{"compound": "amorphous In-Ga-Zn-O (In:Ga:Zn = 1:2:1)", "system": "Ga atom (bonded to 4 O and 1 H; to 4 O without the defect; 1.74 Å from the defect) at an O vacancy with one H 3.9 Å away (charge -1; as H on metal; the missing O was bonded to 2 Ga and 1 Zn; the metals nearest to the vacant site are Ga at 1.3 Å, Ga at 2.1 Å, In at 2.1 Å, Ga at 3.3 Å and Ga at 3.4 Å)", "method": "HSE06 on r2SCAN geometries", "remark": "such values missed their lab check; a learned potential made the glass; metals trap two of the electrons, and in HSE06 such forms are almost never as stable as charge +1", "C_Q(⁷¹Ga) [MHz]": -10.9}